Simulation summary

Crystal	Case	Theory	Remark	Difference in gas-referenced transition-state energy between the covered and clean surfaces (covered − clean) [eV]
the reaction Rh(acac)(cod)* → Rh(acac)* + cod* on Rh(111) precovered with 2.5 CH3 per nm²	1.57 nm² cell, acac: acetylacetonate, cod: 1,5-cyclooctadiene	optB88-vdW//rev-vdW-DF2	the same calculation in rev-vdW-DF2 missed its lab check on clean surfaces' barriers; the search may have missed a lower arrangement of the layer; the clean surface's value is doubtful; DFT didn't follow the whole path	-0.46
reaction Mo(PhEt)* → Mo* + PhEt* on Mo(110) precovered with 8.0 O per nm²	1.12 nm² cell, PhEt: ethylbenzene	RPBE//rev-vdW-DF2	the clean surface was searched harder than the layer; only an estimate, as no saddle converged; it binds differently on the clean surface	1.54
the reaction Ru(cymene)(chd)* → Ru(cyclo[C(C(CH3)2)CHCHC(CH3)CHCH])(chd)* + H* on Ru(0001) precovered with 3.8 NH per nm²	1.59 nm² cell, chd: 1,3-cyclohexadiene, cymene: p-cymene	optB88-vdW//rev-vdW-DF2	the same calculation in rev-vdW-DF2 missed its lab check on clean surfaces' barriers; the barrier may be too high, as the path starts above the reactants' lowest state; it binds differently on the clean surface	0.98